Simulation summary

MoTiC (I4_1md), (110) slab, 6.0 Å thick film
functional: PET-OMat-S (machine-learned potential)
surface energy γ: 2.7 J/m²

SrCaAg (C2/m), (001) surface, 7.2 Å film
functional: r²SCAN
surface energy γ: 0.6 J/m²

MoWTa2 (P4mm), (110) slab, 4.5 Å thick film
functional: PET-OMAD-S (machine-learned potential)
surface energy γ: 2.9 J/m²

Heusler InPd2Ti, (110) slab, 4.5 Å thick film
functional: r²SCAN
surface energy γ: 1.3 J/m²